Formula	Space group	Functional	Result
V4FeS4	No. 87	DFT-r2SCAN	V/N 14 A^3/atom
MnNi2Sb	P4/mmm	PET-OMat-S (machine-learned potential)	bulk modulus K 89 GPa